Within HSE06, neutral B at an interstitial site in In5Ir [I4/mcm] (supercell of 24 atoms) is found to have an electronic density of states near the Fermi level (within about 0.4 eV) of 0.213 states/eV per atom.
Within HSE06, ZnIrBa2N [P4/mmm] is found to have an electronic density of states near the Fermi level (within about 0.4 eV) of 0.400 states/eV per atom.
molybdenum mononitride [P63/mmc] was studied in LDA, where its electronic density of states near the Fermi level (within about 0.4 eV) equals 0.452 states/eV per atom.
Within vdW-DF, 211 MAX phase AlTi2C is found to have an electronic density of states near the Fermi level (within about 0.4 eV) of 0.409 states/eV per atom.
Au3Y2Ca [P4/mmm] was studied in HISS, where its electronic density of states near the Fermi level (within about 0.4 eV) equals 0.461 states/eV per atom.
Within r2SCAN, Ti substituting for W in WMo5Al2 [P-4m2] (1 in 4) is found to have an electronic density of states near the Fermi level (within about 0.4 eV) of 0.404 states/eV per atom.
Within PBEsol, substitutional Sc on the W site in hexagonal tungsten monocarbide [P-6m2] (site fraction 1/18) is found to have an electronic density of states near the Fermi level (within about 0.4 eV) of 0.307 states/eV per atom.
A neutral Ag-on-Cu antisite in AgCuS6 [P-1] (32-atom cell) was studied in HSE12s, where its electronic density of states near the Fermi level (within about 0.4 eV) equals 0.245 states/eV per atom.
Within r2SCAN+SOC, W substituting for Ti (5-fold site) in Ti4N3 [Cmmm] (1 in 16) is found to have an electronic density of states near the Fermi level (within about 0.4 eV) of 0.483 states/eV per atom.
Within rev-vdW-DF2, a neutral Sn vacancy in Sn2TaZrSe8 [P2/m] (supercell of 36 atoms) (remark: doubtful: the cell, or its vacuum, may be too small for this result) is found to have an electronic density of states near the Fermi level (within about 0.4 eV) of 0.295 states/eV per atom.
Substitutional Au on the Ag site in ZnAg4La [F-43m] (site fraction 1/16) was studied in PBEsol, where its electronic density of states near the Fermi level (within about 0.4 eV) equals 0.460 states/eV per atom.
Within PBEsol, NbHf5N6 [R32] is found to have an electronic density of states near the Fermi level (within about 0.4 eV) of 0.277 states/eV per atom.
Within PBEsol, a neutral Cu vacancy in Al2CuMo [P4/mmm] (supercell of 32 atoms) is found to have an electronic density of states near the Fermi level (within about 0.4 eV) of 0.528 states/eV per atom, a spin polarisation of the electronic states near the Fermi level of 3.24 % and a maximum atom-resolved spin moment of 0.304 μ_B.
Ti3Sc5N8 [R-3m] was studied in PBEsol, where its electronic density of states near the Fermi level (within about 0.4 eV) equals 0.251 states/eV per atom.
Within HSE06, TaNbCr2Mo8 [C2/m] is found to have an electronic density of states near the Fermi level (within about 0.4 eV) of 0.439 states/eV per atom, a polycrystalline shear modulus in the Voigt-Reuss-Hill approximation of 118.2 GPa, a Young's modulus E in the Hill approximation of 308.6 GPa, a max. Γ phonon freq. (computed cell) of 298.7 cm⁻¹, an alloy formation enthalpy from the Cmmm parent compounds NbCrMo4 and TaCrMo4 of 0.003 meV/atom and a Voigt-Reuss-Hill Poisson ratio ν_VRH of 0.306.
Within r2SCAN+rVV10+SOC, Co3Ru3WTi [P-4m2] is found to have an electronic density of states near the Fermi level (within about 0.4 eV) of 1.011 states/eV per atom.
A neutral Sn vacancy (site 3 of 6) in Sn6Cu3Au2Co [P3m1] (supercell of 36 atoms) was studied in HSE06, where its electronic density of states near the Fermi level (within about 0.4 eV) equals 0.339 states/eV per atom.
Within LDA, VIr2 [I41/amd] is found to have an electronic density of states near the Fermi level (within about 0.4 eV) of 0.863 states/eV per atom and a maximum atom-resolved spin moment of 0.004 μ_B.
WCr3Ta4N4 [I4mm] was studied in PBEsol, where its electronic density of states near the Fermi level (within about 0.4 eV) equals 0.344 states/eV per atom, its polycrystalline shear modulus in the Voigt-Reuss-Hill approximation equals 188.6 GPa, its Young's modulus E in the Hill approximation equals 475.0 GPa, its max. Γ phonon freq. (computed cell) equals 604.2 cm⁻¹, its alloy formation enthalpy from the P4/nmm parent compounds TaCrN and TaWN equals 5.905 meV/atom and its Voigt-Reuss-Hill Poisson ratio ν_VRH equals 0.259.
Substitutional Au on the vanadium site (12-fold site) in V3B2 [P4/mbm] (site fraction 1/18) was studied in PBEsol, where its electronic density of states near the Fermi level (within about 0.4 eV) equals 0.437 states/eV per atom.
A neutral Ca vacancy in In2Ni4LaCa [Pmm2] (supercell of 32 atoms) was studied in r2SCAN, where its electronic density of states near the Fermi level (within about 0.4 eV) equals 0.761 states/eV per atom.
A 2D form of Ga2Fe2S5 was studied in PBEsol (remark: doubtful: the cells may be in different spin or electronic states, so their differences needn't come from the stated change), where its electronic density of states near the Fermi level (within about 0.4 eV) equals 0.417 states/eV per atom.
MoNb3 [P4/mmm] was studied in HSE12, where its electronic density of states near the Fermi level (within about 0.4 eV) equals 0.911 states/eV per atom.
Within rev-vdW-DF2, a neutral W-on-Si antisite (site 4 of 5) in W4MoGe5Si5 [Cm] (30-atom cell) is found to have an electronic density of states near the Fermi level (within about 0.4 eV) of 0.295 states/eV per atom.
Within vdW-DF, TaCoSi [Pnma] is found to have an electronic density of states near the Fermi level (within about 0.4 eV) of 0.459 states/eV per atom.
Ir9ZrHf2 [P4/mmm] was studied in LDA, where its electronic density of states near the Fermi level (within about 0.4 eV) equals 0.745 states/eV per atom.
W substituting for Ta (site 2 of 3) in Ta6NbN7 [Pm] (1 in 12) was studied in PBEsol, where its electronic density of states near the Fermi level (within about 0.4 eV) equals 0.102 states/eV per atom.
Within r2SCAN-L, Nb5SiAs2 [I4/mcm] is found to have an electronic density of states near the Fermi level (within about 0.4 eV) of 0.551 states/eV per atom.
Substitutional Zn on the In site in In4HfMg3 [C2/m] (site fraction 1/16) was studied in PBEsol, where its electronic density of states near the Fermi level (within about 0.4 eV) equals 0.459 states/eV per atom.
Within PBEsol, Ga substituting for Sn in Ba2Zn2GeSn [P-6m2] (1 in 4) (remark: doubtful: the average over energy may be far from the value at the Fermi level itself, and can even change the other way) is found to have an electronic density of states near the Fermi level (within about 0.4 eV) of 0.482 states/eV per atom.
Within PBEsol, substitutional Mg on the In site (site 2 of 2) in In3ZnSc12 [P4/mmm] (site fraction 1/6) is found to have an electronic density of states near the Fermi level (within about 0.4 eV) of 1.422 states/eV per atom.
Within PBEsol, substitutional Ag on the In site in InMg7 [C2/m] (site fraction 1/4) is found to have an electronic density of states near the Fermi level (within about 0.4 eV) of 0.419 states/eV per atom.